Relaxed structures from a DFT study of a Mo vacancy near the interface of amorphous HfO2 on monolayer MoS2

They can include metastable forms and reference structures, such as a clean host or a free molecule. Learned potentials proposed many of the starting structures, and made any amorphous part.

A periodic cell (H16Hf92Mo31O192S64, charge -1, net moment 1 μB), relaxed in HSE06+D3(BJ):
395
Lattice="12.6898 10.9897 0 -12.6898 10.9897 0 0 0 19.6023" pbc="T T T"
S 1.203 1.499 1.544
S 1.167 6.886 1.542
S -5.134 7.043 1.524
S -1.953 6.998 1.531
S 7.513 7.034 1.518
S -9.893 9.782 1.518
S -6.746 9.802 1.54
S -3.565 9.822 1.522
S 5.997 9.835 1.549
S 9.146 9.803 1.526
S 2.925 9.923 1.521
S -8.327 12.516 1.54
S -5.154 12.541 1.546
S 7.579 12.548 1.53
S 4.432 12.601 1.54
S -6.756 15.277 1.542
S 5.992 15.292 1.535
S -1.978 17.997 1.509
S 1.204 18.009 1.513
S 4.368 18.037 1.539
S -0.366 20.765 1.498
S -0.394 4.196 1.552
S 2.773 4.22 1.564
S -3.525 4.265 1.559
S 4.291 7.087 1.565
S 1.23 12.543 1.559
S 10.737 12.51 1.565
S -1.981 12.567 1.556
S -3.567 15.274 1.553
S -0.388 15.265 1.551
S 2.793 15.283 1.553
S 0.003 9.586 2.118
Mo 7.556 8.867 3.049
Mo -1.951 19.837 3.026
Mo 1.21 19.838 3.04
Mo -0.372 0.579 3.082
Mo -1.967 3.327 3.114
Mo 1.194 3.302 3.103
Mo -0.389 6.022 3.082
Mo -6.717 6.137 3.061
Mo -3.556 6.109 3.07
Mo 2.722 6.057 3.079
Mo 5.918 6.137 3.062
Mo -2.064 8.826 3.061
Mo -8.318 8.871 3.069
Mo -5.166 8.882 3.053
Mo 4.394 8.961 3.07
Mo -9.906 11.591 3.083
Mo -6.743 11.612 3.08
Mo -3.564 11.626 3.084
Mo 9.14 11.609 3.079
Mo -0.406 11.736 3.101
Mo 2.875 11.687 3.094
Mo 6.005 11.66 3.08
Mo -8.315 14.332 3.087
Mo -5.163 14.379 3.078
Mo -1.99 14.388 3.11
Mo 1.213 14.377 3.097
Mo 4.413 14.411 3.081
Mo 7.568 14.371 3.078
Mo -3.584 17.115 3.058
Mo -0.385 17.107 3.059
Mo 2.793 17.115 3.069
S -0.072 9.61 4.148
S 1.196 1.475 4.629
S -0.387 4.221 4.643
S 2.794 4.234 4.628
S -3.555 4.292 4.63
S 1.177 6.894 4.606
S -1.975 7.01 4.599
S 7.514 7.047 4.59
S -5.143 7.055 4.592
S 4.313 7.085 4.581
S 9.153 9.738 4.553
S -9.91 9.755 4.605
S -6.738 9.78 4.616
S -3.586 9.766 4.583
S 6.01 9.812 4.609
S 2.904 9.911 4.613
S -8.321 12.508 4.626
S -5.166 12.544 4.615
S 1.226 12.544 4.624
S 7.572 12.548 4.627
S 10.717 12.474 4.637
S 4.446 12.606 4.627
S -6.751 15.305 4.608
S -3.591 15.311 4.625
S -0.382 15.308 4.623
S 2.813 15.303 4.623
S 5.993 15.318 4.611
S -1.987 18.024 4.574
S 1.208 18.023 4.594
S 4.384 18.032 4.601
S -0.368 20.711 4.572
S -2.012 12.548 4.657
H -3.712 10.142 6.676
H 9.008 10.133 6.669
H -1.382 7.432 6.885
H -1.384 18.432 6.897
H -3.682 3.402 7.137
H -3.655 14.374 7.138
O -0.796 10.608 7.156
O -10.205 13.015 7.23
O 2.5 13.034 7.23
O -0.544 7.513 7.349
O 11.895 10.67 7.273
O -0.618 13.542 7.331
O -0.539 18.51 7.35
O -0.632 2.573 7.354
O -3.539 10.784 7.37
O 9.152 10.782 7.362
H -6.387 16.415 7.436
H 6.302 16.412 7.439
Hf -1.937 12.149 7.518
Hf 10.719 12.188 7.539
O 1.6 4.755 7.631
O -5.962 6.284 7.559
O 6.734 6.283 7.559
O 1.591 15.755 7.618
O 3.644 6.604 7.666
O 3.634 17.603 7.65
O -8.39 9.793 7.827
O 4.302 9.792 7.832
O -7.361 14.859 7.807
O 5.327 14.867 7.805
O -3.72 13.791 7.907
O 8.949 13.804 7.903
O -10.791 9.776 7.961
O 1.896 9.778 7.952
Hf 1.04 2.851 8.342
Hf 3.596 4.717 8.294
O -1.684 5.007 8.339
Hf -9.6 11.501 8.317
Hf 3.09 11.498 8.3
O -7.52 12.07 8.258
O 5.17 12.073 8.253
Hf 1.044 13.846 8.332
Hf 3.593 15.714 8.284
O -1.681 15.991 8.329
Hf -0.039 9.285 8.375
Hf -0.038 20.28 8.4
O -5.13 8.977 8.485
O 7.562 8.979 8.485
Hf 0.097 5.82 8.556
Hf -9.448 8.223 8.629
Hf 3.24 8.225 8.62
Hf 0.093 16.812 8.557
Hf -6.098 13.572 8.658
Hf 6.586 13.574 8.659
Hf -6.717 10.212 8.845
Hf 5.975 10.214 8.844
O 1.275 7.527 9.048
O 1.282 18.507 9.058
O 1.054 1.109 9.304
Hf -5.487 7.047 9.258
Hf 7.205 7.049 9.257
O -5.194 11.652 9.252
O 7.494 11.657 9.253
O 1.047 12.098 9.282
O -3.589 6.42 9.437
O -1.982 8.831 9.397
Hf -3.583 10.048 9.4
Hf 9.105 10.053 9.403
O -2.189 11.675 9.422
O 10.456 11.704 9.438
O -3.587 17.406 9.435
O -1.984 19.826 9.408
O 2.96 3.197 9.598
Hf -3.073 4.398 9.603
O -7.393 8.079 9.569
O 5.3 8.08 9.569
O 2.956 14.199 9.591
O -5.196 15.35 9.564
Hf -3.071 15.38 9.595
O 7.491 15.356 9.569
O 0.546 4.251 9.88
O 0.549 15.243 9.876
O 3.72 5.518 10.187
O 3.72 16.518 10.176
O 0.433 9.714 10.337
O -9.521 11.154 10.323
O 3.167 11.16 10.31
O -0.477 6.542 10.448
O -0.486 17.529 10.445
O 0.439 20.694 10.355
O -6.729 13.514 10.525
O 5.955 13.517 10.527
O -1.585 3.185 10.59
O -1.58 14.17 10.578
O 3.055 8.28 10.736
O 3.058 19.268 10.748
O -6.898 10.559 10.778
O 5.789 10.561 10.777
Hf -2.462 7.342 10.93
O -4.23 8.53 10.852
O 8.455 8.528 10.852
Hf -2.468 18.328 10.934
O -4.127 13.612 11.023
O 8.555 13.617 11.035
O -6.197 6.207 11.076
O 6.49 6.202 11.072
Hf 0.875 7.958 11.164
Hf -11.514 11.502 11.192
Hf 1.176 11.505 11.175
Hf 0.876 18.93 11.172
Hf 4.621 6.975 11.28
O -3.801 10.918 11.306
O 8.88 10.917 11.314
Hf -2.373 12.539 11.309
Hf 10.31 12.546 11.323
Hf 4.622 17.961 11.287
O -2.417 5.338 11.371
Hf -5.576 12.039 11.424
Hf 7.108 12.041 11.428
O -2.419 16.32 11.369
Hf 2.977 3.97 11.471
Hf 2.972 14.969 11.463
Hf -0.478 4.664 11.629
Hf -5.828 15.131 11.558
Hf 6.86 15.134 11.561
Hf -0.481 15.651 11.624
Hf -8.644 10.189 11.861
Hf 4.042 10.192 11.854
O 1.524 5.374 11.973
O 1.523 16.381 11.963
O 1.811 2.281 12.104
O -1.04 8.258 12.119
O 1.811 13.276 12.092
O -1.041 19.24 12.121
O -0.636 0.756 12.194
O -0.631 11.747 12.187
O -7.775 15.196 12.305
O 4.908 15.212 12.298
O -7.466 8.59 12.486
O 5.213 8.591 12.487
O -10.608 10.227 12.483
O 2.073 10.224 12.469
Hf -4.403 9.289 12.762
Hf 8.282 9.291 12.763
O -4.481 4.672 13.041
O -3.39 7.391 12.992
O 1.534 7.865 13.015
O -8.123 11.611 13.045
O 4.56 11.609 13.044
O -5.802 13.404 13.043
O 6.879 13.407 13.048
O -4.48 15.66 13.038
O -3.394 18.379 12.989
O 1.533 18.857 13.022
O 3.779 6.519 13.119
O 3.781 17.515 13.131
O -5.538 10.862 13.172
O 7.144 10.863 13.176
O -2.855 12.678 13.291
O 9.827 12.674 13.304
O -0.36 3.576 13.365
O -0.356 14.567 13.359
O -2.714 9.826 13.522
O 9.974 9.823 13.523
O 2.812 4.007 13.693
O -0.473 6.15 13.657
O 2.807 15.002 13.684
O -0.472 17.139 13.654
Hf 1.808 6.061 13.978
Hf 1.806 17.051 13.979
Hf 1.34 2.588 14.139
Hf -1.609 7.942 14.052
Hf -1.482 11.343 14.126
Hf 11.204 11.339 14.134
Hf 1.343 13.577 14.132
Hf -1.613 18.93 14.052
O 6.05 5.949 14.189
O -6.639 5.953 14.194
Hf -7.648 7.734 14.327
Hf 5.032 7.725 14.326
Hf -4.122 14.004 14.281
Hf 8.564 14.004 14.286
Hf 4.668 4.463 14.447
Hf -4.604 6.285 14.403
O -5.482 8.31 14.386
O 7.201 8.309 14.382
Hf 1.625 9.437 14.372
Hf -6.76 11.879 14.441
Hf 5.924 11.881 14.443
Hf 4.664 15.46 14.446
Hf -4.609 17.274 14.4
Hf 1.623 20.426 14.377
O -0.408 9.587 14.52
O -0.411 20.572 14.525
O -10.97 11.512 14.662
O 1.723 11.514 14.654
O -9.111 9.089 14.83
O 3.579 9.091 14.83
O -2.656 6.183 15.139
O -7.869 13.485 15.141
O 4.818 13.492 15.136
O -2.659 17.171 15.134
Hf -1.091 4.781 15.174
Hf -1.092 15.771 15.169
O -0.222 1.747 15.338
O 0.966 4.549 15.316
O -0.219 12.739 15.334
O 0.964 15.541 15.314
O -2.472 3.273 15.45
O 1.364 7.528 15.362
O -2.47 14.262 15.445
O 1.371 18.515 15.366
O -4.843 4.536 15.515
O 3.473 5.845 15.456
O -5.133 12.776 15.535
O 7.553 12.775 15.538
O -4.844 15.524 15.513
O 3.462 16.822 15.466
O -6.958 10.3 15.656
O 5.731 10.307 15.665
O -2.469 11.519 15.802
O 10.214 11.516 15.807
O -2.691 8.704 15.878
O 9.989 8.704 15.879
O 2.284 2.574 16.1
O 2.284 13.569 16.094
O 5.263 7.806 16.349
O -7.428 7.805 16.353
O -0.669 17.504 16.438
O -0.666 6.513 16.45
O -4.814 6.947 16.48
O 7.873 6.944 16.478
Hf -5.606 8.902 16.578
Hf 7.083 8.901 16.576
O -11.02 9.662 16.632
O 1.671 9.666 16.628
O -7.377 15.503 16.587
O 5.314 15.506 16.589
Hf -11.385 11.695 16.706
Hf 1.309 11.698 16.699
Hf -8.777 9.498 16.838
Hf 3.916 9.502 16.841
Hf -1.435 2.075 17.028
Hf -1.432 13.067 17.023
O -0.822 4.06 17.148
Hf -2.469 7.117 17.121
Hf -8.434 13.425 17.096
Hf 4.257 13.432 17.093
O -0.824 15.053 17.146
Hf -2.474 18.104 17.116
Hf 0.866 7.712 17.245
O -4.582 10.513 17.153
O 8.105 10.511 17.163
Hf 0.859 18.701 17.243
Hf 1.253 3.966 17.285
Hf -5.459 5.073 17.331
Hf -2.393 10.182 17.346
O -9.328 11.506 17.291
O 3.365 11.513 17.278
Hf 1.252 14.96 17.281
Hf -5.465 16.063 17.328
Hf 3.825 5.976 17.44
Hf 10.292 10.18 17.352
O -0.587 11.111 17.405
O 12.1 11.106 17.402
Hf 3.828 16.965 17.443
Hf -4.916 12.536 17.504
Hf 7.771 12.534 17.507
O 1.677 5.901 17.82
O 3.08 7.903 17.776
O 1.666 16.895 17.843
O 3.083 18.893 17.79
O -1.02 8.463 17.933
O -6.862 12.545 17.91
O 5.826 12.558 17.91
O -1.024 19.442 17.926
O 0.574 2.195 17.998
O 3.278 3.977 18.032
O 0.576 13.19 17.992
O 3.275 14.973 18.031
O -7.022 9.443 18.129
O 5.671 9.42 18.133
O -4.85 14.421 18.125
O 7.848 14.421 18.125
O -3.497 5.661 18.218
O -2.918 12.257 18.174
O 9.771 12.253 18.178
O -3.497 16.646 18.214
O -3.645 8.523 18.274
O 9.043 8.516 18.275
O -7.004 6.076 18.514
O 5.678 6.074 18.517
H -6.841 10.309 18.514
H 5.854 10.265 18.559
H -3.132 15.87 18.644
H -3.132 4.893 18.663
H -6.843 6.81 19.112
H 5.83 6.803 19.122
H -3.75 8.374 19.215
H 8.936 8.372 19.216

A periodic cell (H16Hf92Mo31O192S64, charge -2), relaxed in HSE06+D3(BJ):
395
Lattice="12.6898 10.9897 0 -12.6898 10.9897 0 0 0 19.6023" pbc="T T T"
S 1.233 1.495 1.542
S -0.368 4.198 1.549
S 1.194 6.882 1.542
S -5.105 7.047 1.522
S -1.939 6.98 1.508
S 7.531 7.037 1.515
S -9.856 9.785 1.518
S -6.701 9.806 1.539
S -3.501 9.809 1.522
S 9.177 9.806 1.521
S 2.941 9.927 1.535
S 6.028 9.852 1.543
S -8.291 12.516 1.54
S -5.11 12.539 1.542
S 1.263 12.586 1.537
S 4.45 12.612 1.539
S 7.606 12.554 1.527
S -6.731 15.285 1.543
S -0.364 15.277 1.55
S 6.024 15.297 1.535
S -1.955 18 1.507
S 1.234 18.014 1.514
S 4.402 18.046 1.543
S -0.334 20.765 1.497
S 2.797 4.21 1.559
S -3.494 4.263 1.558
S 4.283 7.11 1.581
S 10.768 12.509 1.562
S -1.917 12.559 1.559
S -3.535 15.27 1.551
S 2.83 15.298 1.558
S 0.042 9.589 2.062
Mo -1.988 8.784 3.047
Mo -5.119 8.885 3.049
Mo 7.584 8.873 3.043
Mo -1.923 19.839 3.023
Mo 1.243 19.842 3.041
Mo -0.344 0.577 3.08
Mo -1.934 3.323 3.111
Mo 1.222 3.299 3.1
Mo -0.409 6.028 3.073
Mo 2.713 6.036 3.081
Mo -6.684 6.141 3.062
Mo -3.53 6.111 3.065
Mo 5.934 6.148 3.059
Mo -8.277 8.878 3.07
Mo 4.418 9.016 3.076
Mo -9.872 11.591 3.082
Mo -6.7 11.614 3.078
Mo -3.512 11.623 3.074
Mo 9.169 11.612 3.075
Mo -0.309 11.731 3.092
Mo 2.861 11.742 3.085
Mo 6.033 11.669 3.079
Mo -8.287 14.332 3.084
Mo -5.132 14.38 3.074
Mo -1.957 14.385 3.107
Mo 1.239 14.396 3.096
Mo 4.45 14.418 3.083
Mo 7.598 14.375 3.076
Mo -3.561 17.115 3.055
Mo -0.359 17.116 3.058
Mo 2.825 17.127 3.071
S 0.024 9.578 4.089
S 9.181 9.741 4.547
S 1.224 1.473 4.625
S -0.361 4.229 4.636
S 2.818 4.221 4.629
S -3.523 4.291 4.626
S 1.207 6.88 4.603
S -1.954 7.001 4.602
S -5.11 7.062 4.589
S 4.308 7.103 4.567
S 7.532 7.052 4.583
S -9.873 9.759 4.604
S -6.689 9.785 4.614
S -3.513 9.754 4.562
S 6.049 9.828 4.612
S 2.936 9.912 4.602
S -8.283 12.508 4.622
S -5.116 12.541 4.607
S -1.946 12.528 4.64
S 10.745 12.473 4.637
S 1.26 12.578 4.632
S 4.461 12.609 4.625
S 7.601 12.554 4.624
S -6.724 15.312 4.602
S -3.561 15.307 4.621
S -0.359 15.317 4.621
S 2.848 15.315 4.623
S 6.028 15.323 4.613
S -1.966 18.027 4.571
S 1.236 18.029 4.595
S 4.42 18.041 4.602
S -0.338 20.711 4.57
H -3.707 10.143 6.651
H 9.006 10.127 6.664
H -1.338 7.432 6.831
H -1.352 18.434 6.857
H -3.688 3.395 7.131
H -3.673 14.374 7.129
O -0.786 10.612 7.167
O -10.203 13.016 7.241
O 2.509 13.041 7.247
O -0.531 7.513 7.35
O 11.896 10.668 7.28
O -0.636 2.57 7.369
O -3.539 10.772 7.359
O 9.152 10.77 7.363
O -0.622 13.545 7.35
H -6.394 16.418 7.42
H 6.297 16.407 7.439
O -0.53 18.509 7.351
Hf -1.939 12.147 7.491
Hf 10.716 12.184 7.529
O 1.598 4.749 7.636
O -5.971 6.28 7.566
O 6.732 6.281 7.559
O 1.589 15.752 7.623
O 3.647 6.595 7.673
O 3.634 17.597 7.654
O -8.392 9.788 7.831
O 4.305 9.786 7.837
O -7.363 14.854 7.809
O 5.327 14.861 7.81
O -3.736 13.798 7.905
O 8.944 13.803 7.903
O -10.791 9.77 7.968
O 1.898 9.773 7.958
Hf 1.039 2.847 8.349
Hf 3.594 4.709 8.293
O -1.684 5.003 8.341
Hf -9.6 11.496 8.319
Hf 3.093 11.492 8.299
O -7.521 12.068 8.261
O 5.171 12.067 8.258
Hf 1.044 13.842 8.34
Hf 3.591 15.707 8.281
O -1.683 15.989 8.333
Hf -0.036 9.282 8.375
Hf -0.038 20.276 8.403
O -5.133 8.973 8.486
O 7.561 8.972 8.489
Hf 0.096 5.818 8.552
Hf -9.447 8.217 8.633
Hf 3.241 8.218 8.62
Hf 0.091 16.809 8.556
Hf -6.095 13.571 8.653
Hf 6.586 13.569 8.658
Hf -6.717 10.21 8.843
Hf 5.976 10.208 8.844
O 1.279 7.518 9.055
O 1.284 18.5 9.066
O -5.194 11.649 9.248
O 1.054 1.103 9.308
Hf -5.488 7.045 9.259
Hf 7.202 7.04 9.258
O 7.495 11.652 9.254
O 1.051 12.092 9.286
O -3.59 6.416 9.437
O -1.98 8.831 9.4
Hf -3.582 10.048 9.388
Hf 9.104 10.049 9.402
O -2.203 11.682 9.406
O 10.449 11.705 9.434
O -3.588 17.404 9.436
O -1.983 19.824 9.413
O 2.959 3.193 9.605
Hf -3.074 4.395 9.601
O -7.395 8.074 9.573
O 5.301 8.073 9.572
O 2.958 14.201 9.599
O -5.201 15.355 9.567
Hf -3.075 15.376 9.592
O 7.49 15.351 9.571
O 0.546 4.249 9.885
O 0.552 15.242 9.883
O 3.719 5.513 10.19
O 3.717 16.519 10.175
O 0.436 9.708 10.341
O -9.52 11.152 10.325
O 3.17 11.157 10.311
O -0.481 6.539 10.446
O -0.491 17.526 10.444
O 0.441 20.687 10.361
O -6.727 13.51 10.523
O 5.956 13.512 10.527
O -1.588 3.183 10.592
O -1.581 14.17 10.578
O 3.056 8.278 10.738
O -6.897 10.556 10.777
O 5.792 10.554 10.778
O 3.058 19.265 10.753
Hf -2.464 7.341 10.928
O -4.231 8.527 10.85
O 8.454 8.525 10.856
Hf -2.471 18.325 10.935
O -4.128 13.61 11.016
O 8.553 13.612 11.037
O -6.196 6.203 11.078
O 6.489 6.199 11.079
Hf 0.874 7.951 11.166
Hf -11.514 11.497 11.195
Hf 1.179 11.502 11.176
Hf 0.876 18.921 11.175
Hf 4.619 6.971 11.282
O -3.801 10.914 11.3
O 8.878 10.913 11.315
Hf -2.373 12.534 11.298
Hf 10.308 12.541 11.32
Hf 4.622 17.955 11.29
O -2.42 5.337 11.371
Hf -5.575 12.035 11.421
Hf 7.107 12.037 11.43
O -2.423 16.316 11.37
Hf 2.972 3.971 11.473
Hf 2.966 14.974 11.464
Hf -0.482 4.663 11.629
Hf -5.831 15.127 11.559
Hf 6.858 15.129 11.561
Hf -0.485 15.65 11.623
Hf -8.644 10.184 11.86
Hf 4.043 10.188 11.853
O 1.519 5.378 11.976
O 1.518 16.391 11.965
O 1.807 2.279 12.107
O -1.04 8.252 12.12
O 1.81 13.275 12.094
O -1.043 19.234 12.124
O -0.638 0.752 12.194
O -0.633 11.745 12.179
O -7.779 15.191 12.307
O 4.905 15.213 12.297
O -7.463 8.588 12.487
O 5.212 8.588 12.489
O -10.606 10.227 12.488
O 2.076 10.224 12.473
Hf -4.405 9.286 12.759
Hf 8.279 9.287 12.765
O -4.483 4.668 13.041
O -3.392 7.388 12.991
O 1.534 7.865 13.018
O -8.123 11.604 13.047
O 4.563 11.603 13.046
O -5.802 13.399 13.04
O 6.877 13.404 13.049
O -4.482 15.656 13.038
O -3.397 18.376 12.992
O 1.531 18.858 13.026
O 3.776 6.515 13.12
O 3.779 17.515 13.134
O -5.538 10.861 13.171
O 7.145 10.861 13.181
O -2.857 12.677 13.283
O 9.825 12.671 13.303
O -0.363 3.577 13.366
O -0.356 14.568 13.359
O -2.716 9.824 13.516
O 9.971 9.819 13.523
O 2.806 4.007 13.695
O -0.475 6.151 13.662
O 2.802 15.006 13.684
O -0.475 17.14 13.659
Hf 1.804 6.061 13.983
Hf 1.803 17.052 13.984
Hf 1.335 2.587 14.141
Hf -1.613 7.941 14.053
Hf -1.485 11.343 14.121
Hf 11.2 11.337 14.135
Hf 1.34 13.578 14.133
Hf -1.617 18.928 14.055
O 6.046 5.945 14.187
O -6.642 5.952 14.193
Hf -7.647 7.736 14.33
Hf 5.03 7.723 14.329
Hf -4.125 14 14.281
Hf 8.56 14.001 14.288
Hf 4.663 4.463 14.448
Hf -4.606 6.282 14.403
O -5.483 8.307 14.386
O 7.198 8.304 14.384
Hf 1.624 9.436 14.376
Hf -6.76 11.874 14.442
Hf 5.922 11.876 14.449
Hf 4.661 15.461 14.448
Hf -4.612 17.27 14.401
Hf 1.621 20.426 14.381
O -0.41 9.588 14.515
O -0.414 20.57 14.526
O -10.974 11.511 14.664
O 1.721 11.513 14.654
O -9.115 9.085 14.833
O 3.577 9.088 14.836
O -2.658 6.181 15.14
O -7.873 13.481 15.138
O 4.813 13.49 15.133
O -2.662 17.168 15.136
Hf -1.095 4.78 15.18
Hf -1.095 15.771 15.172
O -0.227 1.746 15.338
O 0.963 4.548 15.319
O -0.223 12.739 15.328
O 0.96 15.542 15.317
O -2.475 3.271 15.449
O 1.354 7.528 15.366
O -2.472 14.26 15.441
O 1.365 18.514 15.371
O -4.847 4.533 15.513
O 3.47 5.847 15.457
O -5.136 12.774 15.537
O 7.55 12.772 15.542
O -4.848 15.52 15.513
O 3.458 16.822 15.468
O -6.961 10.294 15.654
O 5.729 10.304 15.672
O -2.473 11.516 15.794
O 10.21 11.513 15.807
O -2.695 8.701 15.874
O 9.982 8.702 15.88
O 2.278 2.572 16.1
O 2.279 13.57 16.093
O 5.263 7.802 16.347
O -7.429 7.802 16.355
O -0.674 17.504 16.442
O -0.672 6.508 16.461
O -4.817 6.941 16.477
O 7.871 6.937 16.476
Hf -5.605 8.896 16.587
Hf 7.083 8.893 16.587
O -11.024 9.661 16.635
O 1.667 9.666 16.629
O -7.382 15.501 16.582
O 5.31 15.506 16.584
Hf -11.39 11.693 16.708
Hf 1.306 11.697 16.699
Hf -8.778 9.496 16.841
Hf 3.917 9.502 16.847
Hf -1.44 2.072 17.031
Hf -1.435 13.065 17.022
O -0.826 4.055 17.149
Hf -2.474 7.117 17.126
O -4.587 10.516 17.142
Hf -8.438 13.425 17.094
Hf 4.252 13.433 17.093
O -0.83 15.052 17.145
Hf -2.48 18.102 17.119
O 8.101 10.511 17.16
Hf 0.853 18.701 17.248
Hf 1.249 3.964 17.289
Hf -5.46 5.068 17.333
Hf 0.861 7.712 17.252
Hf -2.4 10.183 17.343
O -9.331 11.505 17.288
O 3.362 11.512 17.273
Hf 1.247 14.96 17.284
Hf -5.47 16.061 17.331
Hf 3.82 5.975 17.444
Hf 10.285 10.18 17.356
O -0.592 11.109 17.397
O 12.095 11.103 17.399
Hf 3.824 16.964 17.447
Hf -4.922 12.534 17.508
Hf 7.763 12.529 17.514
O 1.673 5.9 17.816
O 3.074 7.9 17.771
O 1.66 16.896 17.843
O 3.079 18.891 17.788
O -1.03 8.467 17.93
O -6.868 12.545 17.905
O 5.82 12.568 17.905
O -1.035 19.443 17.926
O 0.569 2.19 17.997
O 3.273 3.975 18.028
O 0.569 13.188 17.986
O 3.269 14.974 18.027
O -7.025 9.438 18.129
O 5.671 9.389 18.138
O -4.851 14.419 18.121
O 7.853 14.417 18.119
O -3.502 5.659 18.214
O 9.768 12.246 18.177
O -2.923 12.253 18.164
O -3.503 16.643 18.212
O -3.665 8.525 18.262
O 9.023 8.513 18.268
O 5.67 6.062 18.517
H -6.844 10.292 18.538
O 5.683 17.053 18.511
H 5.859 10.186 18.642
H -3.14 4.908 18.691
H -3.138 15.879 18.664
H 5.803 6.747 19.177
H -6.851 6.752 19.162
H -3.771 8.421 19.209
H 8.9 8.381 19.209
